Calculations on the oxygen vacancy with 2 added hydrogen atoms near the interface of Al<sub>2</sub>O<sub>3</sub> on As-terminated In<sub>0.5</sub>Ga<sub>0.5</sub>As(001) (1.0 Å into amorphous Al<sub>2</sub>O<sub>3</sub> from interface 1, the upper As-terminated In<sub>0.5</sub>Ga<sub>0.5</sub>As(001) face against Al<sub>2</sub>O<sub>3</sub>) with TASK (remark: one site in one model; one charge is only metastable; the passivant doesn't stay bonded at the defect; includes a wider rearrangement of the stack; the same calculation in HSE06 missed its lab check) yield a defect transition level (+2/0) above E<sub>V</sub> of In<sub>0.5</sub>Ga<sub>0.5</sub>As of -1.21 eV.